Calculated properties

Hf4PtAu2Si [Amm2, no. 38] was studied in r²SCAN, where its density equals 14.54 g/cm³, its energy above competing phases equals 116 meV/atom, its cohesive energy equals 6.05 eV/atom and its states at Fermi level equals 0.72 per eV per atom.

Within r2SCAN+rVV10, Ni2TeS2 [P3, no. 143] is found to have a magnetic moment of 0.06 μB/atom.

Within r²SCAN, Ni2PdCu [P4/mmm, no. 123] is found to have a density of 9.99 g/cm³, an energy above competing phases of 96 meV/atom, a cohesive energy of 4.29 eV/atom and a states at Fermi level of 0.74 per eV per atom.

Within PBEsol+DMFT at 600 K with a fixed double counting, MnCoGa4 [P4/mmm] (double counting: fixed, bands: pbesol, kelvin: 600) is found to have a magnetic ions' share of the states at the poorer edge of the gap by DMFT, taken as 0 if there is no gap or a wide band sets it of 0.00 %.

Within r2SCAN+U, MnFeF6 [P1, no. 1] is found to have a density of 3.68 g/cm³ and an energy above competing phases of 9 meV/atom.

Gd2RuO5 [P21/c] was studied in r²SCAN, where its volume equals 12.0 Å³/atom.

CaMn3O4 [I-42m, no. 121] was studied in r²SCAN, where its magnetisation with spins free to turn equals 0.07 T and its net moment per magnetic atom with spins free to turn equals 0.22 μB.

ZnGeC [P1, no. 1] was studied in r²SCAN, where its formation energy equals 0.06 eV/atom.

vanadium pentoxide (V2O5) [Pnma, no. 62] was studied in G0W0@r2SCAN, before the exciton, where its theoretical band gap by G0W0, before the exciton equals 3.70 eV.

Within r2SCAN+U, copper(II) chloride (CuCl2) [I41/a, no. 88] is found to have a density of 3.40 g/cm³ and an energy above competing phases of 28 meV/atom. As measured, CuCl2 (monoclinic, C2/m) has a density of 3.4 g/cm³ (298 K).

Within r²SCAN, SrV3NSe4 [P-1, no. 2] is found to have a volume of 22.2 Å³/atom.

ZrWO5 [P-1, no. 2] was studied in PET-MAD, harmonic, on a structure that the potential relaxed and DFT didn't, where its lowest optical phonon at Γ (negative if imaginary) by a learned potential equals 23 cm⁻¹, its highest phonon at Γ without the LO shift by a learned potential equals 1021 cm⁻¹, its lowest phonon among the waves that double the cell (negative if imaginary) by a learned potential equals 11 cm⁻¹, its most imaginary phonon (negative, or 0 if there is none) by a learned potential equals 0 cm⁻¹, its top of the phonon spectrum by a learned potential equals 1036 cm⁻¹ and its mean phonon frequency by a learned potential equals 376 cm⁻¹.

Within r2SCAN+U, ZnPtCrO3 [Cm, no. 8] is found to have a volume of 11.3 Å³/atom.

Cs5AgS2 [P21/c, no. 14] was studied in HSE06, where its theoretical band gap equals 2.22 eV.

Li2CrSi4O10 [P-1] was studied in r2SCAN+U+rVV10, where its density equals 2.89 g/cm³ and its energy above competing phases equals 59 meV/atom.

Within r²SCAN, SrMg2Ge [P4/nmm] is found to have a formation energy of -0.47 eV/atom.